DFT results

We ran PET-OMAD-S+D3(BJ) (machine-learned potential) on Sr2TeI2 in P-3m1 and found that its formation energy is -1.93 eV per atom.
We ran mBEEF on InBiO4 in C2/c, no. 15 (remark: doubtful: it includes the strain energy of another functional's geometry) and found that its formation energy is -1.23 eV per atom.
We ran r2SCAN+D3(BJ)-ATM on Hf2TiTe6 in P-3m1 and found that its formation energy is -0.93 eV per atom.
When Ga2AlAsSb2 in P3m1, no. 156 is calculated with AM05 (remark: doubtful: it includes the strain energy of another functional's geometry), the formation energy is -0.16 eV per atom.
When CsNO3 (P31) is measured, the formation enthalpy is -121.14 kcal/mol (298 K). We ran DFT (LDA) on CsNO3 in Pmmn, no. 59 (remark: doubtful: it includes the strain energy of another functional's geometry) and found that its formation energy is -1.37 eV per atom.
We ran DFT (r2SCAN) on La6In2NO in Fm-3m and found that its formation energy is -1.37 eV per atom.
We ran OFR2 on MgZn2Se3 in P31m, no. 157 and found that its formation energy is -0.93 eV per atom.
When ZnSiF6 in Fm-3m, no. 225 is calculated with SCAN+rVV10, the formation energy is -3.10 eV per atom.
We ran vdW-DF2 on Na2YSbO4 in P2/m, no. 10 and found that its formation energy is -2.36 eV per atom.
We ran hybrid DFT (HSE06) on NaPt2S3 in R-3m, no. 166 and found that its formation energy is -0.77 eV per atom.
We ran DFT-PBEsol on Pd3Zn2Al in Cmmm, no. 65 and found that its formation energy is -0.68 eV per atom.
We ran hybrid DFT (HSE06) on Rb2Cs2OBr2 in I4/mmm, no. 139 and found that its formation energy is -1.48 eV per atom.
We ran DFT (r2SCAN) on CdIn4P4Se in R3m, no. 160 and found that its formation energy is -0.44 eV per atom.
We ran r2SCAN+D3(BJ) on AuPS2 in Cm and found that its formation energy is -0.21 eV per atom.
We ran WC on K2RbSc3Se6 in Cm (remark: doubtful: it includes the strain energy of another functional's geometry) and found that its formation energy is -1.74 eV per atom.
We ran DFT (r2SCAN) on ZrHfSn in P4/nmm, no. 129 and found that its formation energy is -0.46 eV per atom.
We ran RPA@r2SCAN on V4C3 in Cmmm, no. 65 and found that its formation energy is -0.52 eV per atom.
When TaZrMo2P4 in Amm2, no. 38 is calculated with hybrid DFT (HSE06), the formation energy is -0.95 eV per atom.
When PtSbTe in Pmn21, no. 31 is calculated with hybrid DFT (HSE06), the formation energy is -0.49 eV per atom.
When infinite-layer CaCuO2 is calculated with DFT-PBEsol, the formation energy is -1.85 eV per atom.
We ran DFT (r2SCAN) on MgCd4Se5 in I-4, no. 82 and found that its formation energy is -0.90 eV per atom.
We ran DFT (LDA) on Hf3C2N in I4/mmm, no. 139 and found that its formation energy is -1.52 eV per atom.
When Nb3N5 in Cmcm, no. 63 is calculated with r2SCAN+SOC, the formation energy is -1.08 eV per atom.
We ran DFT-PBEsol on InAl3N2P2 in P3m1, no. 156 and found that its formation energy is -0.44 eV per atom.
We ran DFT-PBEsol on KScSe2 in R-3m, no. 166 and found that its formation energy is -1.64 eV per atom.
When BaCa in Cmmm, no. 65 is calculated with r2SCAN+D3(BJ), the formation energy is 0.04 eV per atom.
When Y2AgAuS4 in Pm is calculated with DFT (r2SCAN), the formation energy is -1.51 eV per atom.
We ran DFT (r2SCAN) on TlTeO3F in P21/m, no. 11 and found that its formation energy is -1.17 eV per atom.
We ran vdW-DF-C09 on TiIr2 in Cmmm (remark: doubtful: it includes the strain energy of another functional's geometry) and found that its formation energy is -0.81 eV per atom.
When Zr2InB2 in Cmmm, no. 65 is calculated with r2SCAN-L, the formation energy is -0.67 eV per atom.
We ran RPA@r2SCAN on Co2GaAl in P4/mmm and found that its formation energy is -0.38 eV per atom.
We ran DFT-PBEsol on Co3Ag2Cu in C2/m, no. 12 and found that its formation energy is 0.29 eV per atom.